First-principles data

At the PET-OMat-S (machine-learned potential) level, ordered Mg2Ge0.5Si0.5O4 (space group P3m1) (remark: without LO-TO splitting) shows a top optical phonon of 912 cm-1.
According to DFT-PBEsol, Zr4CAs4 (space group I4/mmm) (under biaxial strain of -3.6% in the (001) plane, other dimensions fixed) (remark: without LO-TO splitting) has a top optical phonon of 478 cm-1.